Computed values

* non-crystalline In–Ga–Zn oxide with [In]:[Ga]:[Zn] = 1:3:2, O atom (bonded to 1 In, 2 Ga and 1 Zn; 3.38 Å from the defect) at interstitial H (charge -1; as a hydroxyl; nearest metals Ga at 2.4 Å, Zn at 2.7 Å, Ga at 2.9 Å, In at 3.1 Å and In at 3.2 Å): HSE06 on r²SCAN geometries (remark: such values missed their lab check; a learned potential made the glass; metals trap two of the electrons, and in HSE06 such forms are almost never as stable as charge +1; includes a lasting rearrangement of the glass) ¹⁷O C_Q 3.10 MHz
* amorphous Ga-Zn oxide (Ga:Zn = 1:2), O atom (bonded to 4 Zn; 3.19 Å from the defect) at an O vacancy holding two H (charge +2; as one H on metal and a hydroxyl; the missing O was bonded to 1 Ga and 3 Zn; nearest metals Ga at 1.9 Å, Zn at 1.9 Å, Zn at 2.1 Å, Zn at 2.8 Å and Zn at 3.3 Å): LAK on r²SCAN geometries (remark: such values missed their lab check; a learned potential made the glass) ¹⁷O C_Q 2.00 MHz